- orthorhombic MgIn2O4 (space group Imma, #74), Cu substitutional on Mg (CuMg), 1 in 4: HSE06 net μ_spin per cell 1 Bohr magnetons, largest on-site spin moment 0.798 Bohr magnetons
- Si2CN4 (space group Aea2), Ni substituting for Si, 12.5% Ni: PBEsol+U net μ_spin per cell 3.996 Bohr magnetons, largest on-site spin moment 1.923 Bohr magnetons